Simulation summary

crystal & symmetry & functional & V/N [Å³/atom] \\
\hline
La2LuScO6 & #146 & DFT (PBEsol) & 15.9 \\
InAlPAs & #156 & SevenNet-0 (machine-learned potential) & 24.8 \\
Rb2ClF & #123 & PBE+D3 & 31.2 \\
Al2Ga2P2AsSb & #8 & CHGNet 0.3.0+D3(BJ) (machine-learned potential) & 22.4 \\
cubic perovskite LiBaH3 & - & r2SCAN meta-GGA & 12.7 \\
RbMg2AsS & #119 & DFT (PBE) & 31.1 \\
Cs2SnCl2I4 & #139 & SevenNet-l3i5+D3(BJ) (machine-learned potential) & 39.8 \\
Pb4TeS3 & Pm-3m & SevenNet-l3i5 (machine-learned potential) & 29.2 \\